DD-PBE0 on HSE06 geometries gives a substitutional magnesium impurity at the silicon site in 4H-silicon carbide [No. 186] (4H polytype, charge 0, spin 1, on the quasi-cubic site of Si, about Cs symmetry, nucleus: Si with 4 C at 1.85 to 1.90 Å, 3.76 Å from the atom with the most spin, mean of 2 alike) (remark: the isotropic part lacks core polarization) an isotropic ²⁹Si hyperfine coupling a of 12.1 MHz and an axial ²⁹Si hyperfine coupling b (A∥ = a + 2b) of -0.97 MHz. r2SCAN on HSE06 geometries predicts that the oxygen-vacancy pair (O_i–V_Si) in c-silicon (charge +1, spin 1/2, about C2v symmetry, nucleus: Si with 4 Si at 2.36 Å, 5.74 Å from the atom with the most spin, mean of 4 alike) (remark: the isotropic part lacks core polarization) has an isotropic ²⁹Si hyperfine coupling a of -13.0 MHz and an axial ²⁹Si hyperfine coupling b (A∥ = a + 2b) of -1.67 MHz. PBEsol on HSE06 geometries gives Cr on Si's site in alpha-quartz SiO2 [P3221] (charge 0, spin 1, about C2 symmetry, nucleus: Si with 4 O at 1.61 to 1.62 Å, 3.13 Å from the atom with the most spin, mean of 2 alike, the lower in isotropic coupling's size of 2 such) (remark: the isotropic part lacks core polarization) an isotropic ²⁹Si hyperfine coupling a of -6.76 MHz and an axial ²⁹Si hyperfine coupling b (A∥ = a + 2b) of -0.85 MHz. DD-PBE0 on HSE06 geometries gives a silicon vacancy in beta-silicon nitride [No. 176] (charge -3, spin 1/2, about Cs symmetry, nucleus: Si with 4 N at 1.65 to 1.78 Å, part of the defect, 1.65 Å from the atom with the most spin) (remark: the isotropic part lacks core polarization) an isotropic ²⁹Si hyperfine coupling a of 30.1 MHz and an axial ²⁹Si hyperfine coupling b (A∥ = a + 2b) of -2.02 MHz.